First-principles data

BEEF-vdW gives Cs2KMoBr3F3 (space group Fmm2) a net magnetic moment of 0.3 μB per atom.